Computed values

| crystal | system | theory | remark | result |
|---|---|---|---|---|
| TiCpCl3 adsorbed on Si/Ti-terminated Ti5Si3(0001) | - | r2SCAN+rVV10//rev-vdW-DF2 | the same calculation in rev-vdW-DF2 missed its lab check on binding energies; run without spin, with rev-vdW-DF2's change with spin added; the program warned about an electronic state | harmonic free energy of adsorption at 10 Pa and 200 °C -1.24 eV; harmonic free energy of adsorption at 10 Pa and 300 °C -0.96 eV; harmonic free energy of adsorption at 10 Pa and 400 °C -0.67 eV |
| silicon vacancy near the interface between SiO2 and Si(001) in model 3 | 7.6 Å into the Si from interface 1, at a site bonded to 4 Si | HSE | one site in one model; this method missed its lab check; includes rebonding | vertical trap level ET − EV(Si) for charge -1 → -2 1.33 eV; reorganization energy in the final charge state, q = -1 → -2 0.38 eV; vertical trap level ET − EV(Si) for charge -2 → -1 0.80 eV; reorganization energy in the final charge state, q = -2 → -1 0.15 eV; configuration-coordinate difference ΔQ between the -1 and -2 charge states 8.6 amu^½ Å |
| c-boron nitride | C at the N position paired with C at the N position, charge-state-specific ground-state geometry | r²SCAN | one charge would lose its carrier to a band; not checked against measurements | (0/+) CTL above the VBM -0.21 eV; dε(+1/0)/dP, referenced to the VBM -3 meV/GPa; shift per unit pressure of the (+1/0) trap depth measured from the conduction band edge, EC − ET 6 meV/GPa |
| solid CaMg(hmds)4 | molecular crystal, space group P-1, 2 formula units per primitive cell, an ordered model of a disordered crystal | PBE0-D4//rev-vdW-DF2 | the same calculation in rev-vdW-DF2 missed its lab check on differences between like compounds | electronic energy change on sublimation (no vibrational terms) 147.5 kJ mol⁻¹; Δ_subH at 298 K (approximated by static Δ_subE − 2RT) 142.6 kJ mol⁻¹; D4 dispersion correction to the static sublimation energy 175.7 kJ mol⁻¹ |